First-principles data

| Compound | Symmetry | System | Theory | Remark | Result |
|---|---|---|---|---|---|
| Bi2MoO6 | Pca21 | - | r2SCAN | - | highest phonon frequency ω_max 947 1/cm; mean phonon frequency 324 1/cm; Debye temperature θD from the average phonon frequency 621 K; widest gap in the phonon density of states 26 1/cm; zero-point energy (ZPE) 60.2 meV atom⁻¹; cv at 298 K 0.291 J g⁻¹ K⁻¹ |
| tetragonal Nb5Ge3 | - | - | r2SCAN | - | average linear coefficient of thermal expansion (CTE) at 1000 K 8.4 10⁻⁶/K; average linear coefficient of thermal expansion (CTE) at 1300 K 8.4 10⁻⁶/K |
| CdHg3Se4 | Pmn21, no. 31 | - | r²SCAN+rVV10 | - | mean phonon frequency 106 1/cm; Debye temperature θD from the average phonon frequency 204 K; widest gap in the phonon density of states 33 1/cm; zero-point energy (ZPE) 19.8 meV atom⁻¹; cv at 298 K 0.188 J g⁻¹ K⁻¹ |
| NaTeF5 | Pnma, no. 62 | - | r2SCAN | - | wavenumber of the most intense infrared band 470 1/cm; band strength A of the most intense IR absorption 288 km/mol; summed IR intensity ΣI_IR 1565 km/mol; highest longitudinal-optic (LO) polar mode frequency 627 1/cm |
| AlCa2F7 | Pnma, no. 62 | electrons | HSE06 + spin-orbit coupling | - | thermopower S with 1e+18 carriers/cm³ at 300 K -425 μV K⁻¹; thermopower S with 1e+19 carriers/cm³ at 300 K -232 μV K⁻¹; thermopower S with 1e+20 carriers/cm³ at 300 K -78 μV K⁻¹ |
| K2CrH2F8 | P21/c | - | HSE06 | - | high-frequency relative permittivity 2.01; refraction index 1.42; birefringence 0.039; reflectance in the transparent region below the gap 0.030; electronic part of the polarisability (αel) 10.6 Å³ per formula unit |
| MnH2CPO6 | C2/m, no. 12 | - | r²SCAN+U | without LO-TO splitting | highest Γ-point phonon frequency 3180 1/cm |
| Ba3Co(CN)3 | P63/m | - | r2SCAN | - | Ba root mean square displacement (1D RMSD) at 0 K 0.040 Å; Co root mean square displacement (1D RMSD) at 0 K 0.043 Å; C root mean square displacement (1D RMSD) at 0 K 0.058 Å; N root mean square displacement (1D RMSD) at 0 K 0.071 Å |
| HgCdTe2 | Pmn21 | - | r²SCAN+rVV10 | - | excess energy of the non-polar reference phase over the polar crystal 145 meV atom⁻¹ |
| 6H-CdI2 | P3m1, no. 156 | at 300 K | r²SCAN+rVV10 | - | phonon frequency at which cumulative κ_lat reaches 50% of the total 28 1/cm; phonon frequency at which cumulative κ_lat reaches 90% of the total 63 1/cm |
| Mg3MnO8B2 | C2/m, no. 12 | at 600 K | r²SCAN+U | - | κph 10 W m⁻¹ K⁻¹; lattice thermal conductivity κl in the absence of isotopic disorder 10 W m⁻¹ K⁻¹; lattice contribution to the thermal conductivity with 100 nm grains 8.0 W m⁻¹ K⁻¹; phonon thermal diffusivity 2.7 mm²/s; CV per unit volume 3.82 MJ/(m³ K); anharmonic linewidth/frequency (heat-capacity-weighted, %) 2.1 |
| YWN3 | P21/m | - | r²SCAN + spin-orbit coupling | - | intrinsic thermopower at 900 K -271 μV K⁻¹ |